Calculated properties

the reaction Ru(EtCp)(dmpd)* → Ru(cyclo[C(CHCH3)CHCHCHCH])(dmpd)* + H* on Ru(0001) (dmpd: 2,4-dimethylpentadienyl) was studied in harmonic transition-state theory on rev-vdW-DF2 (remark: this method missed its lab check on barriers; an adsorbed state has a lower form, perhaps behind a barrier), where its log10 k_fwd (s⁻¹) at 200 °C equals 10.2, its log10 k_fwd (s⁻¹) at 300 °C equals 10.6 and its log10 k_fwd (s⁻¹) at 400 °C equals 10.9.
Within harmonic transition-state theory on RPBE//rev-vdW-DF2, the reaction MoO(EtCp)* → Mo(EtCp)* + O* on Mo(110) is found to have a log10 k_fwd (s⁻¹) at 200 °C of 8.5, a log10 k_fwd (s⁻¹) at 300 °C of 9.4, a log10 k_fwd (s⁻¹) at 400 °C of 10.0 and a base-10 logarithm of the per-site reverse rate constant in s⁻¹ at 300 °C and unit coverages of 11.4.